amorphous SiO$_2$ with a surface OH density of 4.1 nm⁻², band of the umbrella of CH3 bonded to Si (2 modes per cell) at the reacting site after the step O-H* + SiMe3(NEt2) → O-SiMe2(NEt2)* + CH4, 1.5 nm² cell by r2SCAN+rVV10 (remark: not checked against measurements; one small patch, and a learned potential made the glass; the product may have lower forms) => infrared intensity per cell for polarization perpendicular to the surface 24 km/mol